At the PBE0 level, NaGaCl3Br [Cm] (-3.6% uniaxial strain along [010]) shows a calculated Eg (direct) of 6.048 eV.
According to r²SCAN, CoFe₅ [Amm2, No. 38] (+2.4% uniaxial strain along [100]) has a density of electronic states g(E) within roughly 0.2 eV on either side of the Fermi level of 0.922 states/eV per atom, a spin polarization near the Fermi level of -73.91 % and a maximum atom-resolved spin moment of 2.617 μB.